First-principles data

## rhombohedral Cd$_5$S$_4$Te (R3m, rhombohedral)
PET-MAD-S 1.6 (machine-learned potential) results
remark: without LO-TO splitting
highest zone-center phonon: 294 cm-1

## hexagonal S$_4$SbTa (P-6m2, hexagonal)
rVV10 results
remark: without LO-TO splitting
highest zone-center phonon: 370 cm-1